DFT results

When cubic Li(110)/cubic Ag(111) is calculated with r²SCAN+rVV10, the ideal work of separation is 1.67 J/m², the shortest distance across the interface is 2.52 Å and the contact potential difference Φ(Li) − Φ(Ag) is -1.31 eV. When Co(0001) on W2C(111) (ζ-Fe2N structure) is calculated with r²SCAN+rVV10 (remark: this method failed its lab check), the ideal work of separation is 3.99 J/m², the metal–substrate work of adhesion Wa (not exceeding 2σ_metal) is 3.99 J/m² and the angle of contact is 56 °. When CuPd(110) on Al2O3(01−12) (corundum structure) is calculated with r²SCAN+rVV10 (remark: this method failed a lab check: a work of adhesion's change between two substrates), the ideal work of separation is 1.31 J/m², the metal–substrate work of adhesion Wa (not exceeding 2σ_metal) is 1.31 J/m² and the angle of contact is 109 °. When I-42d CuInSe2(103) on I-42d CuGaTe2(103), fit 2 is calculated with r²SCAN+rVV10, the work of separation W_sep is 1.37 J/m², the minimum film–substrate interatomic distance is 2.39 Å and the interfacial dipole step Δ_dip is 0.38 eV. We ran r²SCAN+rVV10 on monoclinic TiO(20-1)/tetragonal LaOCl(001) (remark: this method failed a lab check: work of separation) and found that its ideal work of separation is 0.50 J/m². We ran r²SCAN+rVV10 on rhombohedral Sb2Te3(0001)/cubic Na2Se(111) and found that its ideal work of separation is 0.25 J/m², its shortest distance across the interface is 3.23 Å and its interface dipole (ID) is 0.48 eV. We ran r²SCAN+rVV10 on P-4m2 CdZnTe2(112) [zincblende (110)] on I-42d AgInTe2(110), fit 2 and found that its work of separation W_sep is 0.76 J/m², its minimum film–substrate interatomic distance is 2.63 Å and its interfacial dipole step Δ_dip is -0.04 eV. When cubic GeTe(100)/rhombohedral ZrCl2(0001) is calculated with r²SCAN+rVV10, the ideal work of separation is 0.29 J/m² and the shortest distance across the interface is 3.69 Å.